crystal, space group, theory, result
Fe3Ga, I4/mmm, DFT (r2SCAN), interband imaginary permittivity ε″ at 0.5 eV 42; interband imaginary permittivity ε″ at 0.75 eV 22; interband imaginary permittivity ε″ at 1 eV 18; interband imaginary permittivity ε″ at 1.25 eV 17; interband imaginary permittivity ε″ at 1.5 eV 19; interband imaginary permittivity ε″ at 2 eV 17
YLu₇O₁₂, "I2₁2₁2₁, orthorhombic", r²SCAN shifted to the HSE06 gap, n(0) 1.92; high-frequency dielectric constant ε_∞ 3.70; real part of the complex refractive index at 589 nm 1.95; birefringence Δn at long wavelengths 0.001; Δn(589 nm) 0.002; ν_d 48